Computed values

Within r²SCAN on r²SCAN+rVV10 geometries, a surface Cu atom (bonded to 9 Cu, and to F of the adsorbate; level with the adsorbate-free surface's top heavy atom; one of 5 alike) beside reacted GeF4 (split into F3Ge (on Cu) and F (on Cu)) on clean Cu(111) surface (coverage 1.14 × 10¹⁴ cm⁻²) (remark: other products may be lower) is found to have a Bader charge of Cu (ground state) of 0.19 e, a Bader charge of Cu (with the core hole, counting its charge) of 0.68 e and a range of the initial-state Cu 2p3/2 shifts over the like atoms (highest less lowest) of 0.16 eV.